Simulation summary

Crystal  Space group  Case  Functional  Remark  Result
trigonal ordered Mg0.5Zn0.5Se  No. 156  -  PBEsol  -  Debye temperature (elastic) 245.9 K
HfZrTiS6  Cm  -2.4% uniaxial strain along [010]  rVV10  without LO-TO splitting  maximum zone-center phonon frequency (no LO-TO splitting) 338 cm⁻¹
monoclinic WNi3Pd  No. 8  -  PBEsol  -  longitudinal sound velocity vl (polycrystalline) 5.509 km s⁻¹; transverse elastic wave velocity in the polycrystal 2.779 km s⁻¹; Debye temperature (elastic) 403.5 K
Ta2VC2Si  I4mm  -  HISS  -  theoretical E_gap 0.00 eV
Pt2Si2S5O  Cm  -  PBEsol  -  CBM effective mass 0.49 m0
monoclinic VMoS4  No. 6  same cell size and shape as ZrMoS4  r2SCAN+D3(BJ)  -  lowest ω_opt(Γ) (< 0 if imaginary) 149.0 cm⁻¹
tetragonal Ti2W  No. 139  -  r2SCAN  -  N(E) within ~0.2 eV of EF 1.595 states/eV per atom; average vF 2.772 10⁵ m/s; Hill-averaged shear modulus GH 40.27 GPa; Young's modulus (Voigt–Reuss–Hill average) 110.6 GPa; c11 239.4 GPa; c12 115.0 GPa
rhombohedral ordered In0.8Ga0.2P0.8Sb0.2  No. 160  -  SevenNet-l3i5 (machine-learned potential)  -  B0 55 GPa